Be4BN2 in R-3m by r2SCAN -> net magnetic moment μ 0.0 μB per atom
MgIr8Al7 in Pm-3m by r2SCAN -> net magnetic moment μ 0.0 μB per atom
Zr2Y2N3 in C2/m by r2SCAN -> net magnetic moment μ 0.0 μB per atom
MoPt2O4 in P2/c by r2SCAN -> net magnetic moment μ 0.0 μB per atom
Pr2Cs4Se3S4 in P2 by r2SCAN (remark: 4f moments left out) -> net magnetic moment μ 0.0 μB per atom
Al3W4B4 in Immm by r²SCAN+rVV10 -> net magnetic moment μ 0.0 μB per atom
AlMgY in P63/mmc by PBEsol -> net magnetic moment μ 0.0 μB per atom
CdZnSbAs in P21/c by r2SCAN -> net magnetic moment μ 0.0 μB per atom
strontium lutetium oxide in Cmcm by r2SCAN -> net magnetic moment μ 0.0 μB per atom
InPtZrLi in F-43m by HSE06 -> net magnetic moment μ 0.0 μB per atom
InPt2Hf2Sb in I-42d by r²SCAN+rVV10 -> net magnetic moment μ 0.0 μB per atom
Ir2V2Ge7Si2 in Imm2 by HSE06 -> net magnetic moment μ 0.0 μB per atom
ordered In0.5Al0.5Sb in P-4m2 by r²SCAN+rVV10 -> net magnetic moment μ 0.0 μB per atom
TiRh2Pt5BeSi in I4mm by r2SCAN -> net magnetic moment μ 0.0 μB per atom
Ti3HfN5 in Cmcm by r2SCAN -> net magnetic moment μ 0.0 μB per atom
AlCr6Si2B6 in Cmmm by r2SCAN (remark: the magnetic order is undecided) -> net magnetic moment μ 0.0 μB per atom
CsRbInSb2 in Cmcm by r²SCAN+rVV10 -> net magnetic moment μ 0.0 μB per atom
ScSb3Te6 in R-3m by r²SCAN+D4 -> net magnetic moment μ 0.0 μB per atom
Zr2BSe in R-3m by r2SCAN -> net magnetic moment μ 0.0 μB per atom
CuAg2PTeSe3 in Pmn21 by r2SCAN -> net magnetic moment μ 0.0 μB per atom
Sn2Ti3O10 in Cmm2 by HSE06 -> net magnetic moment μ 0.0 μB per atom
ordered Mg2.25Zn0.75N2 in P4/mmm by r2SCAN -> net magnetic moment μ 0.0 μB per atom
BeMg3S4 in P-43m by r2SCAN -> net magnetic moment μ 0.0 μB per atom
α-trititanium pentoxide by r2SCAN -> net magnetic moment μ 0.2 μB per atom
MgAs2Se4 in C2/m by r2SCAN -> net magnetic moment μ 0.0 μB per atom
delta-tantalum nitride in Fm-3m by r2SCAN -> net magnetic moment μ 0.0 μB per atom
BaHgS2 in I4/mcm by PBEsol -> net magnetic moment μ 0.0 μB per atom
calcite-type aluminum orthoborate in R-3c by r²SCAN+rVV10 -> net magnetic moment μ 0.0 μB per atom
Ti13Sc5MgN20 in P1 by r2SCAN -> net magnetic moment μ 0.0 μB per atom
Ta5Bi3K8O24 in R3m by HSE06 -> net magnetic moment μ 0.0 μB per atom
ordered ZnZr0.9375Ti0.0625N2 in P3m1 by r2SCAN -> net magnetic moment μ 0.0 μB per atom
perovskite VCdO3 by r²SCAN+U -> net magnetic moment μ 0.0 μB per atom